According to TASK, Al$_{3}$CuAs$_{2}$S$_{2}$ (space group P$\bar{4}$m2) (remark: doubtful) has an electron effective mass of 0.38 electron masses. At the r2SCAN level, Nb$_{3}$Li$_{2}$NaO$_{6}$ (space group Cm) (remark: doubtful) shows an electron effective mass of 1.58 electron masses.